Formula & Space group & Case & Functional & Remark & Result \\
\hline
Ti3Cr3S & Cm & +2.4% biaxial strain in the (010) plane & PET-MAD-S 1.6 (machine-learned potential) & - & energy relative to the unstrained cell 10.42 meV/atom; mean in-plane stress, positive in tension 4.861 GPa \\
zinc-blende Si₀.₅Ge₀.₅ & F4̄3m, #216 & +1% (001) biaxial strain, out-of-plane dimension fixed & DFT-r2SCAN & - & energy relative to the unstrained cell 2.612 meV/atom; mean in-plane stress, positive in tension 1.922 GPa \\
GeSb₂SeTe₃ & - & 2D slab, uniaxially strained by +1% along a shortest lattice vector & DFT-PBE & - & energy relative to the unstrained cell 0.492 meV/atom; uniaxial stress, positive in tension 0.750 N/m \\
GeO₆Si₂ & C222, #21 & (010)-plane biaxial strain: -0.8% & PET-OMAD-S (machine-learned potential) & - & energy relative to the unstrained cell 1.074 meV/atom; mean in-plane stress, positive in tension -1.426 GPa \\
Cd3STe2 & Cm & +1.2% biaxial strain in the (001) plane & Stillinger-Weber (force field) & - & energy relative to the unstrained cell 2.477 meV/atom; mean in-plane stress, positive in tension 1.066 GPa \\
demicheleite-(Cl) (BiSCl) & Pnma & -4.5% uniaxial strain along [010] & CHGNet 0.3.0+D3(BJ) (machine-learned potential) & doubtful: it relaxed to a cell whose proportions differ from the given one's by over 8% & energy relative to the unstrained cell 3.564 meV/atom; uniaxial stress, positive in tension -1.120 GPa \\
S₃Sb₂ & R3̄m, #166 & +2.4% (0001) biaxial strain, out-of-plane dimension fixed & r2SCAN+D3(BJ) & - & energy relative to the unstrained cell 10.84 meV/atom; mean in-plane stress, positive in tension 2.896 GPa \\
CuPt-ordered InGaP2 & R3m & +0.75% biaxial strain in the (0001) plane & MACE-MPA-0+D3(BJ) (machine-learned potential) & - & energy relative to the unstrained cell 1.166 meV/atom; mean in-plane stress, positive in tension 1.064 GPa \\
ordered In₀.₅Al₀.₅P & P4̄m2, #115 & (001)-plane biaxial strain: +1% & rVV10 & - & energy relative to the unstrained cell 1.473 meV/atom; mean in-plane stress, positive in tension 0.990 GPa \\
AlBiCo₂ & P2₁, #4 & uniaxial strain ∥ [010]: +1% & DFT-PBE & - & energy relative to the unstrained cell 0.568 meV/atom; uniaxial stress, positive in tension 1.233 GPa \\
β-NaS & - & (112̄0)-plane biaxial strain: +3% & DFT-PBEsol & - & energy relative to the unstrained cell 4.697 meV/atom; mean in-plane stress, positive in tension 1.375 GPa \\
Hf₃O₈Sn & P3m1, #156 & (101̄0)-plane biaxial strain: -2% & MACE-MPA-0+D3(BJ) (machine-learned potential) & - & energy relative to the unstrained cell -1.695 meV/atom; mean in-plane stress, positive in tension -0.456 GPa \\
ordered Si₀.₅Sn₀.₅ & Cm, #8 & (001)-plane biaxial strain: +0.75% & GFN1-xTB (tight binding) & - & energy relative to the unstrained cell 0.843 meV/atom; mean in-plane stress, positive in tension 0.656 GPa \\
gamma-Co₂O₄Si & - & (110)-plane biaxial strain: +1.6% & PET-OMat-S (machine-learned potential) & - & energy relative to the unstrained cell 5.034 meV/atom; mean in-plane stress, positive in tension 5.070 GPa \\
GaIn₂Sb₃ & Imm2, #44 & uniaxial strain ∥ [100]: +1.2% & DFT-PBEsol & - & energy relative to the unstrained cell 0.735 meV/atom; uniaxial stress, positive in tension 0.642 GPa \\
ordered Ge₀.₂₅Si₀.₇₅O₂ & Cmmm, #65 & +3% (010) biaxial strain, out-of-plane dimension fixed & PET-MAD-S 1.6 (machine-learned potential) & - & energy relative to the unstrained cell 35.25 meV/atom; mean in-plane stress, positive in tension 21.50 GPa \\
MoReS₃Se & - & 2D slab, uniaxially strained by -0.75% along a shortest lattice vector & PET-OMat-S (machine-learned potential) & - & energy relative to the unstrained cell 0.526 meV/atom; uniaxial stress, positive in tension -0.781 N/m \\
Cl₈Li₆Mg & Fm3̄m, #225 & (110)-plane biaxial strain: -0.75% & PET-OMAD-S (machine-learned potential) & - & energy relative to the unstrained cell 0.374 meV/atom; mean in-plane stress, positive in tension -0.466 GPa \\
AsCoPdSb & Pmm2, #25 & (001)-plane biaxial strain: +2.4% & DFT-PBEsol & doubtful & energy relative to the unstrained cell 10.04 meV/atom \\
AgLiSe & P4/nmm, #129 & (001)-plane biaxial strain: -2% & PBE+D3(BJ) & - & energy relative to the unstrained cell 4.361 meV/atom; mean in-plane stress, positive in tension -2.061 GPa \\
AlIn₅N₆ & P4̄m2, #115 & (001)-plane biaxial strain: +0.75% & DFT (LDA) & - & energy relative to the unstrained cell 0.699 meV/atom; mean in-plane stress, positive in tension 1.022 GPa \\
GaIn₃SSe₃ & - & 2D slab, in-plane εxx = εyy = +2.4% & MACE-MPA-0 (machine-learned potential) & - & energy relative to the unstrained cell 8.887 meV/atom; mean in-plane stress, positive in tension 1.614 N/m \\
YInGeSiO7 & P1 & +1% biaxial strain in the (001) plane & DFT-PBE & - & energy relative to the unstrained cell 1.360 meV/atom; mean in-plane stress, positive in tension 1.836 GPa \\
CdS₃Zn₂ & Imm2, #44 & (100)-plane biaxial strain: -0.5% & Stillinger-Weber (force field) & - & energy relative to the unstrained cell 0.412 meV/atom; mean in-plane stress, positive in tension -0.629 GPa \\
ordered Ta₀.₅Nb₀.₅O₂ & Pmmm, #47 & uniaxial strain ∥ [010]: +1.2% & SevenNet-0 (machine-learned potential) & - & energy relative to the unstrained cell 2.059 meV/atom; uniaxial stress, positive in tension 4.570 GPa \\
La3FeAl2O9 & P4/mmm & -1.5% uniaxial strain along [001] & CHGNet 0.3.0 (machine-learned potential) & - & energy relative to the unstrained cell 1.620 meV/atom; uniaxial stress, positive in tension -3.142 GPa \\
GeSSe₃Sn & P3m1, #156 & uniaxial strain ∥ [11̄00]: +1% & PBE+D3(BJ) & - & energy relative to the unstrained cell 0.689 meV/atom; uniaxial stress, positive in tension 0.997 GPa \\
Li3Bi & P63/mmc & +0.8% uniaxial strain along [11-20] & DFT (LDA) & - & energy relative to the unstrained cell 0.244 meV/atom; uniaxial stress, positive in tension 0.558 GPa \\
ordered Sb₂Se₀.₅Te₂.₅ & - & 2D slab, in-plane εxx = εyy = +0.5% & PET-MAD-S 1.6 (machine-learned potential) & - & energy relative to the unstrained cell 0.356 meV/atom; mean in-plane stress, positive in tension 0.364 N/m \\
S₄Zr₃ & Cmmm, #65 & (100)-plane biaxial strain: +3% & DFT-PBE & doubtful & energy relative to the unstrained cell 16.30 meV/atom \\
ordered HgSe₀.₂₅Te₀.₇₅ & R3m, #160 & uniaxial strain ∥ [0001]: +1% & MACE-MPA-0+D3(BJ) (machine-learned potential) & - & energy relative to the unstrained cell 0.515 meV/atom; uniaxial stress, positive in tension 0.493 GPa \\
Cd4SSe2Te & Pm & +2.25% biaxial strain in the (010) plane & Stillinger-Weber (force field) & - & energy relative to the unstrained cell 8.870 meV/atom; mean in-plane stress, positive in tension 2.183 GPa \\